Simulation summary

Q: What does DFT (PBE) give for CuInTe2 (P3m1) (remark: doubtful)?
A: The VRH shear modulus G is 17.14 GPa, the VRH-averaged elastic modulus E is 45.11 GPa, the C<sub>11</sub> is 67.36 GPa, the C<sub>12</sub> is 32.00 GPa, the C<sub>13</sub> is 21.52 GPa and the C<sub>33</sub> is 83.15 GPa.
Experiment gives CuInTe2 (chalcopyrite, I-42d) a Young's modulus of 64 GPa (ultrasound).

Task: estimate the vdW-DF-cx result for 1T-PdTe<sub>2</sub> (remark: doubtful: it includes the strain energy of another functional's geometry).
Answer: ΔE<sub>f</sub> -0.27 eV atom⁻¹
As measured, it has a formation enthalpy of -75.75 kJ/mol (298.15 K, solution calorimetry).

Q: What does DFT (PBEsol) give for MnMo (Cmmm)?
A: The unit-cell parameter a is 3.070 Å, the unit-cell parameter b is 4.232 Å, the lattice parameter c is 4.068 Å, the ρ<sub>calc</sub> is 9.481 g/cm^3, the mean nearest-neighbour distance is 2.548 Å and the distance from manganese to the closest atom in its first coordination shell is 2.548 Å.

Q: What does DFT (PBEsol) give for LiKTe (P4/nmm) (biaxially strained by +3% in the (001) plane)?
A: The energy difference ΔE with respect to the unstrained lattice is 5.483 meV per atom and the average in-plane stress (tensile positive) is 1.008 GPa.

Task: estimate the DFT-LDA result for TiMoSi2 (Pmm2).
Answer: ΔE<sub>f</sub> -0.46 eV atom⁻¹

Q: What does DFT (r2SCAN) give for TiHfCSi (R3m) ((0001) plane strained biaxially by +4.5%, remaining dimensions unchanged) (remark: doubtful)?
A: The energy difference ΔE with respect to the unstrained lattice is 58.69 meV per atom.

Task: estimate the DFT (PBEsol) result for Zn<sub>2</sub>Pb<sub>2</sub>Se<sub>2</sub>TeS (P3m1).
Answer: harmonic average of the effective mass of holes over crystal directions 0.503 mₑ

Task: estimate the DFT (PBE) result for ZrPtGe (F-43m).
Answer: min. optical phonon freq. at Γ (imag. as negative) 174.5 cm^-1